| Formula | Space group | Case | Functional | Minimum Ti–Ti nearest-neighbor distance [Å] | Closest Ti···Al contact [Å] | Closest Ti···Ni contact [Å] | Minimum Al–Al nearest-neighbor distance [Å] | Closest Al···Ni contact [Å] | Minimum Ni–Ni nearest-neighbor distance [Å] |
|---|---|---|---|---|---|---|---|---|---|
| cubic NiAl | Pm$\bar{3}$m, No. 221 | Ti randomly substituted for Al, 12% of Al sites, equivalent to 6.1 per 100 total lattice sites | DFT-PBEsol | 2.92 | 2.84 | 2.46 | 2.82 | 2.46 | 2.71 |